When hexagonal PdTiGe in No. 189 (under uniaxial strain of +0.5% in the [11-20] direction) is calculated with PBEsol (remark: without LO-TO splitting), the highest-frequency Γ mode without LO–TO splitting is 266 cm⁻¹.
When orthorhombic SnSc2N in No. 71 is calculated with PBEsol (remark: without LO-TO splitting), the highest-frequency Γ mode without LO–TO splitting is 546 cm⁻¹.
We ran PET-MAD-S 1.6 (machine-learned potential) on InGa4P4Sb in R3m (+6.75% shear strain between [11-20] and [1-100]) (remark: without LO-TO splitting) and found that its highest-frequency Γ mode without LO–TO splitting is 382 cm⁻¹.
We ran GFN1-xTB (tight binding) on Pb3SnSe3Te in R3m (-3% biaxial strain in the (0001) plane) (remark: without LO-TO splitting) and found that its highest-frequency Γ mode without LO–TO splitting is 206 cm⁻¹.
We ran rVV10 on NbMoS3Se in P3m1 (+1.5% uniaxial strain along [11-20]) (remark: without LO-TO splitting) and found that its highest-frequency Γ mode without LO–TO splitting is 394 cm⁻¹.
When rhombohedral MgBa2N6C6O6 in No. 148 is calculated with PBEsol (remark: without LO-TO splitting), the highest-frequency Γ mode without LO–TO splitting is 1550 cm⁻¹.
We ran r²SCAN on monoclinic HfIn2Cl2Br4 in No. 12 (remark: without LO-TO splitting) and found that its highest-frequency Γ mode without LO–TO splitting is 299 cm⁻¹.
We ran CAM-B3LYP on orthorhombic AgYPbS2Se in No. 63 (remark: without LO-TO splitting) and found that its highest-frequency Γ mode without LO–TO splitting is 281 cm⁻¹.